ωB97M-V/C-PCM//B3LYP-D4 run on the aqueous cleavage of the Si-N bond of SiF3-NHBH2 (a cluster model of SiBN) by OH⁻, 3 further explicit waters, etchant at 1 mol/L, associative path (remark: this method missed its lab check; ωB97M-V's Si-N barriers are far below those from measured etch rates) finished: Gibbs energy of activation at 25 °C taken as the largest increase from the reactants or any preceding minimum = 98.4 kJ/mol, log10 k (Eyring, per bond, k in s⁻¹, 25 °C, 1 M etchant) = -4.4
r²SCAN ΔSCF on r²SCAN+rVV10 geometries run on bixbyite-phase Y2O3(111) after hydroxylation, with 3.1 OH/nm² in bridging positions, Mo atom (in ClMoO2; bonded to 2 O and Cl, and to 2 O of the surface) of reacted MoO2Cl2 (split into ClMoO2 (on O and Y) and Cl (on Y)), coverage 0.52 per nm² (remark: its lab check passed, but had no case like this; its calibration, in a metal, may not carry over; other products may be lower; less sure, as electrons probably drifted into a level that the hole pulls down; functionals disagree widely; less sure for a transition metal in a compound) finished: Mo 3d5/2 binding energy (referenced to the vacuum level of the adsorbate-free surface, calibrated to one measured line) = 236.03 eV
HSE06 ΔSCF on r²SCAN geometries run on amorphous In-Ga-Zn oxide (In:Ga:Zn = 1:1:4), Zn atom (neighbours O at 1.87, 1.89 and 1.94 Å; nearest metal Ga at 2.65 Å; 2.23 Å from the defect) at an O vacancy (charge +2; the missing O was bonded to 1 In and 2 Zn; nearest metals Zn at 1.9 Å, Zn at 2.2 Å, Zn at 2.6 Å, In at 3.0 Å and In at 3.4 Å) (remark: not checked against measurements; a learned potential made the glass; without the cell's charged background, about 0.2 eV higher per unit of positive charge) finished: Zn 2p core-level shift (CLS) from the mean Zn binding energy in the pristine film = 0.92 eV
RPBE//r²SCAN+rVV10 run on α-cristobalite SiO2(101) with 4.9 single silanols per nm², etch step (*O)3SiF + HF(g) + H2O(g) → (*O)2SiF2 + *OH + H2O(g) (HF breaking the Si-O back bond, with H2O as the proton's relay; biaxially strained by -4%), 1.50 nm² cell (remark: not checked against measurements) finished: E(slab with both reactants co-adsorbed) − E(slab) − ΣE(isolated molecules) = -0.67 eV, overall reaction energy (isolated reactants to isolated products) = 0.62 eV, reaction energy ΔE at the most favourable site found (isolated reactants to isolated products) = -0.11 eV, energy change on forming the adsorbed products from the separated reactants = 0.61 eV